Computed values

Q: What does HSE06 give for Ba2IrN6 (Fm-3m) (on the lattice of Ba2IrO6)?
A: The theoretical bandgap energy is 0.00 eV.

Task: estimate the HSE03 result for Ag5Au3 (P2/m).
Answer: density of states N(E) averaged over approximately EF ± 0.2 eV 0.221 states/eV per atom

Task: estimate the PBEsol result for Ti3Cu4 (I4/mmm) (-0.8% uniaxial strain parallel to [001]).
Answer: theoretical bandgap energy 0.00 eV

Task: estimate the M06-SX result for TaS2 (R-3m) (at 2 GPa).
Answer: theoretical bandgap energy 0.00 eV

Q: What does rev-vdW-DF2 give for Ti3VS3Se5 (P3m1) (in the unit cell of Mo3VS3Se5)?
A: The density of states N(E) averaged over approximately EF ± 0.4 eV is 0.543 states/eV per atom, the DOS spin polarization near EF is -7.48 % and the maximum local spin moment is 0.716 μ_B.

Q: What does r2SCAN give for Ta4VMn5 (P4/mmm)?
A: The unit-cell parameter a is 3.012 Å, the unit cell dimension c is 15.04 Å, the calculated density is 12.77 g/cm³ and the average nearest-neighbor distance is 2.600 Å.

Q: What does PBEsol give for CeNiSi (P63/mmc)?
A: The formation energy per atom is -0.73 eV atom⁻¹.

Task: estimate the PET-OMat-S (machine-learned potential) result for Pd5Mn2Sb (I4/mmm) (remark: not the ground state).
Answer: formation energy per atom -0.31 eV atom⁻¹

Q: What does r2SCAN give for KTi2PbO6 (C2/c)?
A: The volume per atom is 15.8 Å3/atom.

Q: What does r2SCAN give for AuAlGeSe4 (I-4) (remark: without LO-TO splitting)?
A: The highest-frequency Γ mode without LO–TO splitting is 358 cm-1.

Task: estimate the PET-OMAD-S (machine-learned potential) result for ordered Sb0.5P0.5As2Al2 (Imm2) (at 2 GPa).
Answer: volume per atom 23.4 Å3/atom

Task: estimate the revTPSS result for Sr3PtIn3Sn2 (P-62m) (+1% uniaxial strain parallel to [0001]).
Answer: density of states N(E) averaged over approximately EF ± 0.2 eV 0.379 states/eV per atom